DFT results

A pair made of a Ta substitutional on Hf and a Zr substitutional on Hf in o-HfO2 (space group Pca2_1) (charge -1, spin 1, about C1 symmetry, nucleus: Hf with 7 O at 2.05 to 2.23 Å, 3.42 Å from the atom with the most spin) was studied in PBEsol on HSE06 geometries (remark: the electron may be partly the host's own), where its Voronoi spin population of the atom equals 0.021 electrons. Within r2SCAN on HSE06 geometries, a pair made of a C substitutional on O and a Hf substitutional on Al in alpha-Al2O3 (space group R-3c) (charge 0, spin 1/2, about C1 symmetry, nucleus: Hf with 5 O at 1.99 to 2.15 Å and 1 C at 2.05 Å, part of the defect, 2.05 Å from the atom with the most spin) is found to have a Voronoi spin population of the atom of 0.068 electrons. Within DD-PBE0 on HSE06 geometries, a Cd substitutional on Si in 4H-SiC (4H polytype, charge +1, spin 3/2, on the hexagonal site of Si, about C3v symmetry, nucleus: Si with 4 C at 1.86 to 1.88 Å, 1.86 Å from the atom with the most spin, mean of 3 alike, the lower in isotropic coupling's size of 2 such) is found to have a Voronoi spin population of the atom of 0.007 electrons. Within r2SCAN on HSE06 geometries, a pair made of a Sc substitutional on Hf and a Ti substitutional on Hf in HfZrO4 (space group Pc) (polar orthorhombic phase, Hf and Zr in alternate (001) planes, charge 0, spin 1/2, about C1 symmetry, nucleus: O with 1 Hf at 2.02 Å, 1 Zr at 2.13 Å and 1 Sc at 2.16 Å, 2.71 Å from the atom with the most spin) (remark: a lower, rearranged state exists) is found to have a Voronoi spin population of the atom of 0.052 electrons. A pair made of a Zr substitutional on Al and a Zr substitutional on Al in AlN (charge -1, spin 1/2, about Cs symmetry, nucleus: Zr with 5 N at 2.11 to 2.62 Å, part of the defect and with the most spin) was studied in DD-PBE0 on HSE06 geometries, where its Voronoi spin population of the atom equals 0.351 electrons. The Bi–vacancy pair in Si (charge 0, spin 1/2, about Cs symmetry, nucleus: Si with 4 Si at 2.36 Å, 3.83 Å from the atom with the most spin, mean of 2 alike) was studied in r2SCAN on HSE06 geometries (remark: the ground state is unsure; may be spin-contaminated), where its Voronoi spin population of the atom equals 0.034 electrons. Within PBEsol on HSE06 geometries, a pair made of a Cl substitutional on O and an O vacancy in monoclinic ZrO2 (charge 0, spin 1/2, on the O site with 3 Zr at a mean 2.09 Å and the O site with 3 Zr at a mean 2.09 Å, about C1 symmetry, nucleus: Zr with 7 O at 2.07 to 2.27 Å, 3.09 Å from the atom with the most spin) is found to have a Voronoi spin population of the atom of 0.166 electrons.